Computed values

Compound & System & Functional & Remark & E(pre-reaction complex) − E(empty glass) − E(free molecule) [eV] \\
\hline
amorphous Al3O3N network & reaction Al-O + HBr → Al-Br + H-O of one molecule with one Al-O bond, one representative scissile bond of 1.76 Å making angles of 93° and 137° at O, first shells: 2 O and 2 N around the attacked Al, 3 Al around the leaving O & r2SCAN on r2SCAN+rVV10 geometries & not checked against measurements; a learned potential made the glass; other bonds change too; the search is unsure in glasses with a metal & 4.94 \\
amorphous GeSe2 network & reaction Se-Se + HBr → Se-Br + H-Se of one molecule with one Se-Se bond, at one 2.36 Å bond picked as typical, with the attacked Se bonded to 1 Ge and 1 Se, and the leaving Se to 1 Se and 1 Ge at an angle of 101° to the bond & r2SCAN on r2SCAN+rVV10 geometries & not checked against measurements; a learned potential made the glass & 0.07 \\